Calculated properties

Ca3Cu6As3Sb2P (P31m) | vdW-DF3-opt1 (remark: doubtful: it includes the strain energy of another functional's geometry) | energy of mixing from CaCu2AsSb and CaCu2AsP in the P3m1 structure 3.569 meV/atom